First-principles data

Formula; Space group; Case; Method; Remark; Result
SrMg₂N₂; P3̄m1, No. 164; -3.6% (0001) biaxial strain; MACE-MPA-0+D3(BJ) (machine-learned potential); -; "strain energy per atom 27.96 meV/atom; mean biaxial stress (tension positive) -9.429 GPa"
MnCo2Ni; Pmm2; -; RPBE; doubtful: it includes the strain energy of another functional's geometry; enthalpy of formation 0.05 eV per atom